Calculated properties

β-Si3N4(0001) with 6.0 NH2 and 6.0 NH per nm², band of the Si-N stretch of NH2 bonded to Si (mixed with the motion of the slab's own bonds; 2 modes per cell) at the reacting site before the step N-H* + SiMe2(NMe2)2 → N-SiMe(NMe2)2* + CH4, 1.5 nm² cell / rev-vdW-DF2 (remark: such values missed their lab check in r2SCAN+rVV10) / harmonic wavenumber (intensity-weighted mean) 811 cm-1
gas-phase reaction AsH2(OtBu) → AsH2 + OtBu / a collision-limit estimate on ωB97M-V//PBE0-D3(BJ) (remark: not checked against measurements) / log10 of an upper bound on the high-pressure rate constant in s⁻¹ (200 °C) -11.3 / log10 of an upper bound on the high-pressure rate constant in s⁻¹ (300 °C) -6.1 / log10 of an upper bound on the high-pressure rate constant in s⁻¹ (400 °C) -2.4
diamond (carbon), N on a lattice site, charge +1, defect conc. 1E20 cm-3, w/o free-carrier scattering / r2SCAN + T-matrix and Boltzmann transport (remark: this method missed its lab check on dopants that give free carriers) / lattice thermal conductivity at 300 K (free paths limited by boundaries to 20 nm) 74.6 W/(m K) / lattice thermal conductivity at 300 K (free paths limited by boundaries to 100 nm) 280 W/(m K) / lattice thermal conductivity at 300 K (free paths limited by boundaries to 1000 nm) 951 W/(m K)
I substitutional at the Se site of freestanding single-layer 2H-MoSe2 / DFT-HSE06 (remark: such sites, shapes and spins missed their lab check) / net spin moment (charge +1) 0.0 μB / distance from the I atom to its nearest neighbour, Mo (charge +1) 2.72 Å / Bader charge of the I atom (charge +1) -0.19 e / net spin moment (charge 0) 1 μB / distance from the I atom to its nearest neighbour, Mo (charge 0) 2.76 Å / Bader charge of the I atom (charge 0) -0.26 e